Calculated properties

* thermal ALD of NiAl on Al/Ni-terminated NiAl(110) from Ni(iPr-amd)2, then AlCl3, then H2, doses: 10 Pa for 2 s then 100 Pa for 10 s then 100 Pa for 10 s, with 5 s purges, iPr-amd: N,N'-diisopropylacetamidinate: a mean-field microkinetic model on optB88-vdW//rev-vdW-DF2 (worse than guessing on published processes) (remark: this model missed its lab check; the precursor already loosens a ligand as it lands; the model has no sink for the precursor's carbon, so any that stays limits growth; self-limited growth, off the film's composition, with solid AlN favoured) net Al growth per cycle (300 °C) 0.093 atoms/nm², net Ni growth per cycle (300 °C) 0.24 atoms/nm², net Al growth per cycle (400 °C) 0.57 atoms/nm², net Ni growth per cycle (400 °C) 1.7 atoms/nm²